[r²SCAN] MgZrPt2 in Fm-3m, no. 225, (111)-oriented surface, terminated by a half-occupied layer of Mg over Pt: outer atoms move out from slab middle (Mg) = -0.12 Å
[r²SCAN] YRh4Ga2Al in R-3m, (10-11) surface, ending in half a plane of Y over Rh: work function = 3.18 eV
[r2SCAN+rVV10] Y2GeCl2 in P-3m1, no. 164: exfoliation energy = 13.3 meV/Å², exfoliation energy = 38 meV/atom, layer ionisation energy = 4.42 eV, layer electron affinity = 4.08 eV
[r²SCAN] Zr9Pt11 in I4/m, no. 87, (100)-oriented surface, terminated by Zr over Zr and 2 Pt: work function = 3.56 eV
[r2SCAN+U] Bi2CoMnO6 in C2/c: magnetic moment = 0.60 μB/atom
[r²SCAN] HfZrO4 in Pc, no. 7, Ta replacing Hf adjacent to a vacant Zr site, an ordered alloy (remark: Ta_Hf–v_Zr(+1) can rearrange into a lower defect; the host may rearrange around Ta_Hf–v_Zr(+1); Ta_Hf–v_Zr can rearrange into a lower defect; v_Zr(0) can rearrange into a lower defect; the host may rearrange around v_Zr(0); v_Zr can rearrange into a lower defect): binding energy (positive if they attract) (Ta_Hf(+1) + v_Zr(0) → Ta_Hf–v_Zr(+1)) = 0.30 eV
[r2SCAN with HSE06 band edges] ZnBeGe2N4 in I-4, no. 82, Al replacing Be: transition level above valence band (+1/0) = 3.79 eV, transition level below conduction band (+1/0) = 0.04 eV
[r2SCAN with HSE06 band edges] Hf2ON2 in P1, interstitial H: transition level above valence band (+1/-1) = 2.24 eV, transition level below conduction band (+1/-1) = 0.92 eV
[r²SCAN] Zr2Ag in I4/mmm, no. 139, (101)-oriented surface, terminated by a half-occupied layer of Ag over Zr: work function = 3.66 eV
[r2SCAN with HSE06 band edges] tetragonal Er2Ge2O7, Er interstitial, in the growth that favours it most: formation energy with Fermi level at valence band top (charge +3) = -5.67 eV, formation energy with Fermi level at valence band top (charge +1) = 1.23 eV
[HSE] MgGa2SnN4 in I-42m, no. 121, (001)-oriented surface, terminated by a half-occupied layer of Ga over 2 N, from the bulk band edges: electron affinity = 3.03 eV
[HSE] cubic diamond (C), Mg on a lattice site adjacent to a C interstitial (remark: Mg_C–C_i(+1) has rearranged away from the named sites): net spin moment (charge +1) = 1 μB
[HSE] Sc2S3 in C2/m, no. 12, (010)-oriented surface, terminated by ScS2 over Sc2S2, from the bulk band edges: electron affinity = 4.03 eV
[r2SCAN with HSE06 band edges] InF3 in R-3c, no. 167, Zr replacing In, in the growth that favours it most (remark: further charges may be stable): formation energy with Fermi level in mid gap = -2.15 eV
[r2SCAN with HSE06 band edges] BeAl2SiN4 in I-42m, no. 121, Be-on-Al antisite (remark: further charges may be stable): transition level above valence band (0/-1) = 1.42 eV, transition level below conduction band (0/-1) = 3.27 eV
[HSE] HfO2, interstitial S (S_i) diffusion, polar orthorhombic, doubly positive (remark: this method missed its lab check): migration barrier (along [0 0 1]) = 1.27 eV
[r²SCAN] NaInS2 in R-3m, (10-14) surface, ending in S over NaIn: outer atoms move out from slab middle (S) = 0.09 Å
[r2SCAN with HSE06 band edges] KScO2 in R-3m, N on O's site, in the growth that favours it most: formation energy with Fermi level in mid gap = 1.80 eV
[r²SCAN] AgMg2GaS4 in I-42m, neutral Ag vacancy, Ag-rich: formation energy = 1.66 eV
[HSE] diamond-cubic Ge, In on a lattice site adjacent to Sn on a lattice site (remark: shallow levels aren't counted): only stable charge = -1 e
[HSE] SrSnO2 in Pmmn: computed layer band gap = 1.67 eV
[HSE] SrAs2O6 in P63/mcm, no. 193, (10-10)-oriented surface, terminated by a half-occupied layer of SrO2 over As, from the bulk band edges: electron affinity = 2.69 eV
[r²SCAN] NH4BPO4F in P213, no. 198, (210)-oriented surface, terminated by a half-occupied layer of F over HB2O, from the bulk band edges: ionization potential = 7.57 eV
[r²SCAN] Bi2GaO5 in C2/c, (001) surface, ending in Bi over O: tensile surface stress averaged over directions = 1.4 N/m